Calculated properties

Within r²SCAN, Mn3AlC2 (P63/mmc) is found to have a ρλ along the worst axis of 326 ×10⁻¹⁶ Ω m².
Within r²SCAN, ZrMn4Ge6 (Fmm2) is found to have a ρλ along the worst axis of 44.6 ×10⁻¹⁶ Ω m².
Within r²SCAN+rVV10, TlRhNpSe3 (Cmcm) is found to have a ρλ along the worst axis of 72.9 ×10⁻¹⁶ Ω m².
Within r²SCAN, CaPtSi3 (I4mm) is found to have a ρλ along the worst axis of 19.3 ×10⁻¹⁶ Ω m².